First-principles data

r²SCAN+rVV10 predicts that the etch step (*Ge)(*GeH)(*Si)SiH + H2O(g) + H2O(g) → (*Ge)(*GeH)(*Si)Si(OH) + H2(g) + H2O(g) (H2O replacing H, with a second H2O as the proton's relay) on Si0.5Ge0.5(100)-(2×1) with one H per dimer atom (site with one Si atom initially bonded to one H (1.49 Å), one Si (2.36 Å) and two Ge (2.40, 2.45 Å), 1.22 nm² surface cell) (remark: this method missed its lab check on barriers; one random arrangement of the alloy) has an activation barrier (from the adsorbed state) of 1.10 eV, a transition-state energy (relative to the separated reactants) of 0.43 eV, a reverse barrier (from the adsorbed products) of 1.52 eV and an overall barrier (largest rise from any state to a later one, desorption included) of 1.10 eV.
r²SCAN gives a Ga atom (bonded to 4 O; 3.26 Å from the defect) at interstitial H (charge +1; as a hydroxyl; nearest metals In at 2.6 Å, In at 2.7 Å, In at 2.7 Å, In at 3.0 Å and Ga at 3.0 Å) in non-crystalline In-Ga oxide of metal composition In:Ga = 1:1 (remark: such values missed their lab check; a learned potential made the glass; includes a lasting rearrangement of the glass) a quadrupole coupling C_Q of ⁷¹Ga of 12.1 MHz and a field-gradient asymmetry η of 0.45.
HSE06 predicts that a C interstitial in diamond-cubic germanium (N↑ − N↓ equivalent to 1 μB at q = +1 and 0 μB at q = 0) (remark: the spin is unsure; such energies were too low in their lab check) has a vertical emission energy if radiative (electron capture at charge +1) of 0.36 eV, a vertical photoionization energy (electron release from charge 0) of 0.75 eV and a vertical photoionization energy (hole release from charge +1) of 0.43 eV.
r²SCAN predicts that the Σ57 (774)[1-10] symmetric tilt grain boundary in bcc Nb has a radius of the largest interstitial hole, to the nearest nucleus of 2.21 Å.
r²SCAN predicts that a freestanding 1.79 nm (100) film of nickel monosilicide (Pnma) (28-atomic-layer slab, Si-terminated on both sides, unrelaxed spacing of 0.87 Å to the subsurface Ni layer, T = 300 K, transport along [010], projected onto atomic spheres) has a share of the ballistic conductance (layer 1 from the top, Si) of 2.4 %, a share of the ballistic conductance (layer 2 from the top, Ni) of 8.7 %, a share of the ballistic conductance (layer 3 from the top, Ni) of 7.3 %, a share of the ballistic conductance (layer 4 from the top, Si) of 1.3 %, a share of the ballistic conductance (layer 5 from the top, Si) of 1.6 % and a share of the ballistic conductance (layer 6 from the top, Ni) of 4.9 %.
r²SCAN gives Hf substituting for Li in ferroelectric lithium metatantalate a Bader charge of the Hf atom (defect charge +3) of 2.71 e.
rev-vdW-DF2//r²SCAN+rVV10 predicts that the ligand transfer F* + SiCl4 → Cl* + SiFCl3, which hands Cl to a top Al atom (originally bonded to 6 F; already with 1 Cl in place of as many F) on α-AlF3(01-12) at its sixfold-coordinated site (1.92 nm² slab cell) (remark: r2SCAN+rVV10 missed its lab check on barriers) has an activation barrier (from the adsorbed state) of 1.75 eV, a transition-state energy (relative to the separated reactants) of 1.27 eV and a reverse barrier (from the adsorbed products) of 0.82 eV.
HSE06 on r²SCAN+rVV10 geometries gives barium-doped HfO2 in the polar Pca2_1 phase, Ba on 3.12% of cation sites with compensating V_O on 1.56% of O sites ((001) thin film, +3% epitaxial strain, one Hf31BaO63 SQS supercell, lowest unconstrained path found for ferroelectric switching of 32 f.u.) (remark: not checked against measurements) a switching barrier of 48.5 meV per formula unit.
r²SCAN ΔSCF on r²SCAN+rVV10 geometries gives an O atom (in ClMoO2; bonded to Mo; accepting an H bond from S; one of 2 alike) of the adsorbed product of the step S-H* + MoO2Cl2 → S-MoO2Cl* + HCl on zinc-blende ZnS(110), with one H2S for each top Zn, a third of them split into SH and H (adsorption density 0.82 nm⁻²) (remark: not checked against measurements; the surface is metastable, as it has a lower form; the product may have lower forms) an initial-state part of the O 1s shift (relative to O bonded to Mo in gaseous MoO2Cl2) of -1.11 eV.
CCSD(T)//PBE0-D3(BJ) predicts that the gas-phase reaction Li(iPrCp) → Li + iPrCp (remark: not checked against measurements) has a bond dissociation enthalpy at 298 K of 347.7 kJ/mol.
r²SCAN + T-matrix and Boltzmann transport gives P substituting for Al in wurtzite aluminium nitride (P6_3mc) (off-centre P configuration, q = -2, n_def = 1 × 10^20 cm^-3, phonon–electron scattering omitted, directional avg.) (remark: this method missed its lab check on dopants that give free carriers; the defect's scattering is probably a little low) a lattice thermal conductivity at 300 K (free paths limited by boundaries to 20 nm) of 24.3 W/(m K), a lattice thermal conductivity at 300 K (free paths limited by boundaries to 100 nm) of 43.9 W/(m K) and a lattice thermal conductivity at 300 K (free paths limited by boundaries to 1000 nm) of 62.8 W/(m K).
HSE06-D3(BJ) on r²SCAN+rVV10 geometries predicts that an antiparallel bilayer of MoSe2 on WSe2 sliding from AbA BaB to AbA CbC stacking (sites lettered from the bottom, anions in capitals, strained to a common lattice) (remark: not checked against measurements) has a change in the electrostatic potential step (vacuum above minus below) of 1.7 mV and a switchable 2D polarization (half the magnitude of the change in the vertical dipole per area) of 0.008 pC/m.